Simulation summary

| Compound | Space group | Case | Method | Remark | Result |
|---|---|---|---|---|---|
| free-standing single layer of 1T-SnS2 with one adsorbed antimony atom | - | - | rev-vdW-DF2 | depends on the cell's size; a carrier spreads over the cell; not checked against measurements | binding energy of the free neutral atom to the sheet (positive if bound) 1.74 eV |
| β-Si3N4 | P63/m | interstitial N, charge +2, spin 1/2, about Cs symmetry | r2SCAN on HSE06 geometries | - | N↑ − N↓ summed over all N atoms 0.93 electrons; N↑ − N↓ summed over all Si atoms 0.07 electrons |
| bcc Ta(110) / L12 Al3Sc(111) junction | - | stack given from the bottom upwards, 23:6 matched surface cells, coherency strain up to 1.9%, azimuthal misorientation 9° between successive crystals' close-packed rows | DFT (PBEsol) | the same calculation in r2SCAN missed its lab check; an idealized interface | work of adhesion of Al3Sc on Ta 3.30 J/m^2 |
| hydroxylated (101) surface of α-cristobalite SiO2, 4.9 OH nm⁻², all single silanols | - | reaction O-SiMe3* + HfCl4 → O-HfCl3* + SiMe3Cl (inhibitor's displacement; following O-H* + SiMe3(NMe2) → O-SiMe3* + HNMe2; the grafted Si is bonded to one O of the surface), 1.63 nm² surface cell | transition-state theory on r2SCAN+rVV10 | not checked against measurements | log10 of the surface reaction rate constant in s⁻¹, starting from the adsorbed state, at 400 °C -3.2 |
| adsorbate-free Mo(110) | - | surface Mo atom (bonded to 10 Mo, and to Si of the adsorbate; level with the adsorbate-free surface's top heavy atom) beside reacted SiMe3Cl (split into C3H9Si (on Mo) and Cl (on Mo)), adsorbate coverage of 0.89 per nm² | RPBE ΔSCF on r2SCAN+rVV10 geometries | its lab check passed, but had no case like this; other products may be lower | BE(Mo 3d5/2) relative to the Fermi edge with single-line experimental calibration 227.62 eV; ΔBE(Mo 3d5/2) vs. the substrate peak -0.28 eV |
| the aqueous cleavage of the Si-N bond of Si(OH)3-NHSiH3 (a cluster model of silicon nitride) by F⁻ | - | no further explicit waters, etchant at 1 mol/L, associative path | PBE0-D3(BJ)/SMD//B3LYP-D4 | this method missed its lab check; the change with temperature is unreliable; with so few waters the separated reactants lie too high, so the etchant seems too reactive; ωB97M-V's Si-N barriers are far below those from measured etch rates | log10 of the Eyring rate constant per bond (s⁻¹) at 80 °C and 1 M etchant 2.4 |
| bare TiN(100) | - | reaction triazole → C2H2N3* + H* (by N-H scission, on the surface's metal atoms; triazole = 1,2,4-triazole), 1.16 nm² cell, gas at 10 Pa | transition-state theory on rev-vdW-DF2//r2SCAN+rVV10 | this method missed its lab check on sticking probabilities; with estimated vibrations | Arrhenius parameter E_a for the rate constant from the adsorbed state at 250 °C 0.90 eV; lg(k/s⁻¹) for the reaction starting from the adsorbed state, 250 °C 4.2; decadic logarithm of the reverse reaction rate constant, k in s⁻¹, at 250 °C -0.2; log10 of the reactive uptake coefficient at 250 °C -3.7 |
| monoclinic HfO2 | P21/c | C on O's site next to Y on Hf's site, charge 0, at a 3-fold site of O, C1 symmetry | r2SCAN meta-GGA | - | d(C–O) at the defect 1.480 angstrom; net spin magnetic moment 1 μ_B |
| gallium arsenide | - | Cd_{Ga} defect | HSE06 hybrid DFT | - | nearest-neighbor Cd-As distance (charge state 0) 2.55 angstrom; off-center distance of the Cd dopant, charge state 0 0.02 angstrom; nearest-neighbor Cd-As distance (charge state -1) 2.54 angstrom; off-center distance of the Cd dopant, charge state -1 0.03 angstrom |
| zinc blende Al0.75Sc0.25N with B on 8.33% of the cation sites | - | stress-free, one quasi-random Al32Sc12B4N48 cell | DFT (PBEsol) | not checked against measurements | a 4.452 angstrom |
| Ag | Fm-3m | In on Ag's site at the intrinsic stacking fault on (111) | PBEsol on rescaled r2SCAN geometries (VASP) | not checked against measurements | segregation energy at the site closest to the fault plane (negative = bound) -0.040 eV |
| amorphous InGaZnO4 with a surface OH density of 6.9 nm⁻² | - | N atom (bonded to 2 C and Zr; accepting an H bond from O; one of 3 alike) of intact adsorbed Zr(NMe2)4, adsorbate coverage of 0.86 per nm² | PBEsol ΔSCF on r2SCAN+rVV10 geometries | its lab check passed, but had no case like this; one small patch, and a learned potential made the glass; the surface is metastable, as it has a lower form; at best metastable, as a reacted form is lower | N 1s core-level binding energy (CLBE, from the surface's pre-adsorption vacuum level, aligned to one measured peak) 402.77 eV |
| uncoated Cu2O(111) substrate | - | ordered monolayer of the carboxylic acid C13H23F3O2 (R-COOH → RCOO* + H*, R = 12,12,12-trifluorododecyl, H* on a surface anion), 2.15 × 10¹⁴ molecules/cm², 2 per cell | rev-vdW-DF2 | this kind of calculation missed its lab check; a non-stoichiometric surface may be more stable; protons moved, so the layer isn't quite the equation's product; includes a rearrangement of the surface | film thickness from the topmost atom of the uncoated substrate to the topmost atom of the monolayer, ignoring hydrogen 9.7 angstrom |
| gas-phase dissociation InCl2(OtBu) → InCl2 + OtBu | - | - | PBE0-D3(BJ)//ωB97X-D3(BJ) | not checked against measurements | bond strength (BDE, 0 K) 2.84 eV |
| amorphous In-Ga-Zn-O (In:Ga:Zn = 2:1:1) | - | In atom (neighbours O at 2.07, 2.11, 2.12, 2.18 and 2.19 Å; nearest metal In at 3.08 Å; 4.95 Å from the defect) at an O vacancy (charge +1; the missing O was bonded to 2 In and 2 Zn; nearest metals Zn at 2.2 Å, In at 2.2 Å, In at 2.3 Å, Zn at 2.5 Å and Zn at 3.5 Å) | HSE06 on r2SCAN geometries | a learned potential made the glass; it may ionize in a larger cell; this form is never the stable one in HSE06 | s-orbital spin population in the atom's PAW sphere 0.003 electrons; p-orbital spin population in the atom's PAW sphere 0.001 electrons; d-orbital spin population in the atom's PAW sphere 0.000 electrons |
| polar orthorhombic (Pca21) HfO2 with Mn on 6.25% of the cation sites and compensating vacancies on 3.12% of the O sites | - | no applied stress, one quasirandom Hf30Mn2O62 supercell, single-domain homogeneous reversal by way of the T phase (P4_2/nmc) | r2SCAN+rVV10 | this method missed its lab check; real films switch at far lower fields | intrinsic coercive field from the maximum slope of the switching path, forward 14.3 MV/cm; E_c,int from the path's maximum slope, backward direction 10.3 MV/cm |
| extra K atom in organosilicate glass (SiCOH) with one methyl group to each Si | - | q = +1 e, averaged over the simulation cells | DD-PBE0 on r2SCAN geometries | not checked against measurements; the glass is a bond-switching model | energy barrier to migrate 10 Å from the most stable site 0.55 eV |
| otherwise H-passivated Ge(001)-(2×1) surface | - | loss peak (mostly the symmetric Ge-H stretch of GeH3 bonded to Ge) in the infrared difference spectrum (after less before, reacting groups only, field normal to the surface, 20 cm-1 line width) of the step GeH3* → GeH* + H2(g) (at the two atoms of one dimer (Ge-GeH3 and Ge-H)), cell area 2.6 nm² | r2SCAN+rVV10 | the product may have lower forms | harmonic wavenumber 2119 cm^-1 |
| one V atom on suspended single-layer 1H-MoS2 containing one Mo vacancy | - | - | RPBE on r2SCAN+rVV10 geometries | the same calculation in r2SCAN+rVV10 missed its lab check | adsorption energy at the most stable site, relative to the isolated atom (positive = bound) 11.50 eV; transition-state energy relative to the isolated atom, for passage through the sheet -5.66 eV; relative energy of the deepest site (zero: adatom on pristine sheet) -9.48 eV; transition-state energy of through-layer migration, adatom on the pristine layer as reference -3.65 eV |
| gas-phase reaction BH2N(C(CH3)(NCH(CH3)2))(CH(CH3)2) → BH2N(C(CH3)(NCH(CH3)2))(CHCH3) + CH3 | - | - | PBE0-D3(BJ) | not checked against measurements | reaction enthalpy at 298 K 306.5 kJ/mol; molar reaction entropy at 298 K, 1 bar 170 J/(mol K) |
| the aqueous cleavage of the Si-Ge bond of Si(GeH3)3-GeH3 (a cluster model of SiGe) by F⁻ | - | 3 further explicit waters, etchant at 1 mol/L, associative path | ωB97M-V/C-PCM//B3LYP-D4 | this method missed its lab check | ΔG_RC relative to isolated reactants (T = 25 °C) 43.8 kJ/mol; relative Gibbs energy of TS1 (Si-F formation, 25 °C, separated reactants taken as zero) 60.4 kJ/mol; relative free energy ΔG of the adduct IM1 at 25 °C (separated reactants taken as zero) 50.0 kJ/mol; ΔG of the second intermediate vs. separated reactants (bond broken, new group bound to the center, 25 °C) 81.0 kJ/mol; Gibbs free energy of TS3 (Si–O bond formation with H transfer) relative to the separated reactants at 25 °C 93.9 kJ/mol; G_rel of the product complex (25 °C, reference: infinitely separated reactants) -9.2 kJ/mol |
| pair of neutral H and Cs atoms in vacuum | - | lowest-energy state found, with respect to the isolated atoms | scalar-relativistic LDA | not checked against measurements | interaction energy ΔE_int at 0.05 Å 10208.9 eV; interaction energy ΔE_int at 0.07 Å 6370.7 eV; interaction energy ΔE_int at 0.1 Å 3698.3 eV; interaction energy ΔE_int at 0.125 Å 2566.7 eV; interaction energy ΔE_int at 0.15 Å 1884.6 eV; interaction energy ΔE_int at 0.2 Å 1133.4 eV |
| OH-terminated amorphous Al2O3 (7.2 OH nm⁻²) | - | reaction O-H* + MoO2Cl2 → O-MoO2Cl* + HCl at a full inhibitor layer of isopropanol (bound by iPrOH + OH* → C3H7O* + H2O; 3.6 per nm²), less one molecule per cell,, 1.11 nm² supercell | r2SCAN+rVV10 | not checked against measurements; one patch of a glass that a learned potential made; the slab has a lower form | apparent activation energy relative to the separated reactants -0.15 eV; E_a from the adsorbed state 1.12 eV; ΔE_rxn (separated reactants → adsorbed products) -0.48 eV; ΔE_rxn (separated reactants → separated products) -0.24 eV |
| CH2CO* → CH2C* + O* on Rh(211) | - | - | r2SCAN+rVV10//rev-vdW-DF2 | not checked against measurements; the slab's lower magnetic state isn't used | reaction energy with each species adsorbed separately -0.20 eV |
| bare Ru(0001) | - | dichlorobis(cyclopentadienyl)hafnium adsorbed on a full inhibitor layer of acetylacetone (enol) (bound by Hacac → C5H7O2* + ½ H2; 2.5 per nm²), 1.57 nm² cell, gas at 10 Pa | transition-state theory on optB88-vdW//r2SCAN+rVV10 | not checked against measurements; with estimated vibrations | log10 of the equilibrium site occupancy (fraction of sites) by the intact molecule at 250 °C, neglecting reactions -3.8 |
| H interstitial near the Si3N4–Si(001) interface | - | 0.3 Å into the Si from interface 2, bonded to 1 N at charge +1, bonded to 1 N at charge -1, Fermi level at the VBM of Si, against H2 molecules | HISS | one site in one model; the H stays a proton, with its electrons on the stack's own atoms; not checked against measurements | formation energy (q = 0) 0.37 eV; formation energy (q = -1) 1.90 eV |
| gas-phase DI process e⁻ + Ir(OAc)3 → 2e⁻ + Ir(OAc)2⁺ + OAc | - | - | ωB97M-V//ωB97X-D3(BJ) | not checked against measurements | 0 K thermochemical threshold energy 11.43 eV |
| clean copper (111) surface | - | reaction RuCp2 → Ru(C5H5)* + C5H5* (RuCp2 = bis(cyclopentadienyl)ruthenium), 0.88 nm² supercell | rev-vdW-DF2//r2SCAN+rVV10 | r2SCAN+rVV10 missed its lab check on barriers; the saddle may be that of another motion | E_a from the adsorbed state 2.63 eV; apparent activation energy relative to the separated reactants 2.06 eV |
| the gas-phase dissociation IrH(PF3)3 → IrH(PF3)2 + PF3 | - | - | r2SCAN-D4//ωB97X-D3(BJ) | not checked against measurements | bond strength (BDE, 0 K) 2.30 eV |
| polar orthorhombic (Pca21) HfO2 with Sr on 3.12% of the cation sites and compensating vacancies on 1.56% of the O sites | - | film orientation (111), biaxial strain -3%, alloy model: one Hf31SrO63 SQS, domain state: single, tensor axes: 1 = long axis, 3 = P direction from the fluorite reference | DFT (PBEsol) | not checked against measurements | elastic tensor component C44 90 GPa; elastic tensor component C55 93 GPa; elastic tensor component C66 128 GPa |
| gaseous V(NHMe)4 | - | - | ωB97M-V//PBE0-D3(BJ) | - | spin multiplicity of the lowest-energy spin state 2 |
| a-InGaO (In:Ga = 1:5) | - | Ga atom (neighbours O at 1.83, 1.83, 1.88 and 1.98 Å; nearest metal Ga at 2.81 Å; 2.06 Å from the defect) at an O vacancy (charge +1; the missing O was bonded to 1 In and 2 Ga; nearest metals Ga at 2.1 Å, In at 2.1 Å, Ga at 2.6 Å, Ga at 2.9 Å and Ga at 3.4 Å) | HSE06 on r2SCAN geometries | not checked against measurements; a learned potential made the glass; it may ionize in a larger cell; this method's Ga and In couplings were 30 to 70% too small in two measured radicals; the isotropic part lacks core polarization; this form is never the stable one in HSE06 | isotropic average Tr(A)/3 of the ⁶⁹Ga hyperfine tensor 405 MHz; ⁶⁹Ga principal hyperfine coupling (smallest in magnitude) 393 MHz; intermediate-magnitude principal value of the ⁶⁹Ga hyperfine tensor 395 MHz; principal ⁶⁹Ga HFCC (largest in magnitude) 428 MHz |